Computed values

an O vacancy with added H and OH near the interface of SiO2 on Si(001) (model 2) (0.8 Å into the Si from interface 1) was studied in DFT-r2SCAN (remark: one site in one model; this method missed its lab check), where its r(Si-H) at charge 0 equals 1.464 Å, its harmonic Si-H stretch wavenumber, charge state 0 equals 2364 cm-1, its anharmonic Si-H stretch LVM frequency, charge state 0 equals 2315 cm-1, its harmonic Si–deuterium stretch wavenumber, q = 0 equals 1701 cm-1 and its anharmonic Si-D stretching frequency, charge state 0 equals 1675 cm-1.
Within DFT-r2SCAN, a Si dangling bond (backed by three O) with added H near the interface of SiO2 on Si0.75Ge0.25(001) strained to Si (3.6 Å into the amorphous SiO2 from interface 2) (remark: one site in one model; this method missed its lab check) is found to have a r(Si-H) at charge 0 of 1.466 Å, a harmonic Si-H stretch wavenumber, charge state 0 of 2301 cm-1, an anharmonic Si-H stretch LVM frequency, charge state 0 of 2235 cm-1, a harmonic Si–deuterium stretch wavenumber, q = 0 of 1656 cm-1 and an anharmonic Si-D stretching frequency, charge state 0 of 1621 cm-1.
Within DFT-r2SCAN, V_Si + 2 H near the Si2N2O/Si(001) interface (3.5 Å into the Si from interface 1) (remark: one site in one model; a broken-symmetry spin state; this method missed its lab check) is found to have a r(Si-H) at charge +1 of 1.491 Å, a harmonic Si-H stretch wavenumber, charge state +1 of 2151 cm-1, an anharmonic Si-H stretch LVM frequency, charge state +1 of 2072 cm-1, a harmonic Si–deuterium stretch wavenumber, q = +1 of 1548 cm-1 and an anharmonic Si-D stretching frequency, charge state +1 of 1507 cm-1.